LDA+SOC predicts that ordered Sn0.375Si0.125Ge0.5 (space group P-43m, no. 215) has a density of states within about 0.4 eV of the Fermi level of 0.067 states/eV per atom.

r2SCAN predicts that W_Ta in PbTaSe2 (space group P-6m2, no. 187) (dopant: W, 11.1%) (remark: doubtful) has a density of states within about 0.4 eV of the Fermi level of 0.308 states/eV per atom.

revPBE predicts that Nb_Zr in Co2Zr (space group Fd-3m, no. 227) (substitution level 1/8) has a density of states within about 0.4 eV of the Fermi level of 1.222 states/eV per atom.

optB88-vdW predicts that a neutral Si vacancy (4-fold site) in GeSi2C2Sn (space group P3m1) (24-atom cell) has a density of states within about 0.4 eV of the Fermi level of 0.207 states/eV per atom.